According to GGA-PBEsol, a neutral O vacancy (VO) (site 2 of 3) in Ruddlesden–Popper Ba3Zr2O7 (24-atom supercell) has a mean radial displacement of the defect's first coordination shell (positive outward) of 0.054 Å and a largest displacement of a host atom of 0.054 Å.
According to r2SCAN+D3(BJ), neutral antisite Se on the Mo sublattice (SeMo) (next to 6 S) in MoWS3Se in P3m1, No. 156 (36-atom supercell) has a mean radial displacement of the defect's first coordination shell (positive outward) of 0.127 Å and a largest displacement of a host atom of 0.170 Å.
According to GGA-PBE, a neutral Li-on-Na antisite in NaLiTa2O6 in R3 (40-atom cell) has a mean radial displacement of the defect's first coordination shell (positive outward) of -0.074 Å and a largest displacement of a host atom of 0.126 Å.
According to r²SCAN, a neutral Pd vacancy in FePdSi4 in R-3m (24-atom cell) has a mean radial displacement of the defect's first coordination shell (positive outward) of -0.040 Å and a largest displacement of a host atom of 0.179 Å.
At the GGA-PBEsol level, a neutral Si-on-C antisite (next to 3 Si and 1 Ti) in TiSiC2 in P3m1 (36-atom cell) shows a mean radial displacement of the defect's first coordination shell (positive outward) of 0.317 Å and a largest displacement of a host atom of 0.628 Å.
According to GGA-PBE, a neutral F vacancy (VF) (1-fold site) in CsTlSnF6 in P3m1, No. 156 (27-atom supercell) has a mean radial displacement of the defect's first coordination shell (positive outward) of -0.266 Å and a largest displacement of a host atom of 0.761 Å.
According to GGA-PBEsol, a neutral S vacancy (site 1 of 3) in Zn2SSe in Cm (36-atom cell) has a mean radial displacement of the defect's first coordination shell (positive outward) of -0.153 Å and a largest displacement of a host atom of 0.648 Å.
At the GGA-PBE level, a neutral Te vacancy (VTe) (site 2 of 3) in Cd5Se2Te3 in Cm, No. 8 (30-atom supercell) shows a mean radial displacement of the defect's first coordination shell (positive outward) of -0.134 Å and a largest displacement of a host atom of 0.863 Å.